NaMnCl4 in Fdd2 by r2SCAN meta-GGA → formation energy -1.6 eV per atom
CoSiSe in P21/c by r2SCAN meta-GGA → bulk modulus 135 GPa
BaY(BO3)(CO3) in P21/m by r2SCAN meta-GGA → net magnetic moment 0.0 μB per atom
BaLa2MnS5 in I4/mcm by DFT (PBE) → formation energy -1.9 eV per atom
HgF3 in Ibam by r2SCAN+U → net magnetic moment 0.0 μB per atom
Li3Mn2NiAs3 in P4/nmm, transition: Néel by PBE force theorem, Monte Carlo → Néel temperature by the force theorem 310 K
BaUF6 in C2 by r2SCAN meta-GGA → density 6.97 g/cm³, energy above competing phases -9 meV/atom, cohesive energy 5.72 eV/atom
Rb2CuVCl6 in C2/m by r2SCAN+rVV10 → largest atomic moment 1.82 μB, magnetisation 0.00 T
K3Cu4S8 in Imm2 by r2SCAN meta-GGA → net magnetic moment 0.0 μB per atom
Fe3CoGe4 in R3 by r2SCAN meta-GGA → density 8.47 g/cm³, energy above competing phases 161 meV/atom, cohesive energy 4.20 eV/atom, states at Fermi level 0.38 per eV per atom
thallium nickelate in Pnma by r2SCAN meta-GGA → largest atomic moment 0.97 μB, magnetisation 0.22 T, size of the spin polarisation at Fermi level 100 %, lead of parallel spins over the best other order 15 meV per magnetic atom
KCd4Tl in Cmmm by r2SCAN meta-GGA → net magnetic moment 0.0 μB per atom
Na2CaSe2 in Pbcn by r2SCAN+rVV10 → formation energy -1.5 eV per atom
AuW2S4Br in Pmc21 by r2SCAN+rVV10 → calculated least direct gap 1.51 eV
YThAsTe2 in R3m by r2SCAN+rVV10 → density 6.53 g/cm³, energy above competing phases 117 meV/atom, cohesive energy 5.24 eV/atom
SrAgP in P63/mmc by HSEsol → net magnetic moment 0.0 μB per atom